Simulation summary

C54-TiSi2, ε_[010] = -1.2%, uniaxial by GGA-PBE => elastic strain energy 2.082 meV/atom, stress along the uniaxial loading direction (positive for tension) -3.824 GPa
CeLaSb2Te2 in P4mm, tetragonal, -1.5% [100] uniaxial strain, lateral dimensions fixed by PET-OMat-S (machine-learned potential) => elastic strain energy 2.092 meV/atom, stress along the uniaxial loading direction (positive for tension) -1.498 GPa